Simulation summary

## InGaZnO₄ (amorphous, low density, 5.24 g/cm³), O atom (bonded to 1 In and 2 Ga; 3.02 Å from the defect) at interstitial H (charge -1; as H on metal; nearest metals In at 1.8 Å, In at 1.9 Å, Zn at 2.6 Å, Ga at 2.8 Å and In at 3.4 Å)
LAK on r2SCAN geometries results
remark: such values missed their lab check; a learned potential made the glass; usually not the lowest form at this charge; includes a lasting rearrangement of the glass
oxygen-17 quadrupolar coupling C_Q: 4.29 MHz